First-principles data

HSE06 gives P on N's site next to interstitial H in wurtzite GaN (space group P63mc) (charge 0, spin 1/2, about Cs symmetry, nucleus: Ga with 3 N at 1.93 Å and 1 P at 2.22 Å, 2.51 Å from the atom with the most spin, mean of 2 alike) (remark: this charge is never the stable one) a ⁶⁹Ga quadrupolar coupling constant C$_{Q}$ of 4.77 MHz, a η$_{Q}$ of 0.37, a Voronoi spin population of the atom of 0.018 electrons, an integrated s spin density inside the atomic PAW sphere of 0.006 electrons and a p-projected spin magnetization within the atom's PAW sphere of 0.011 electrons.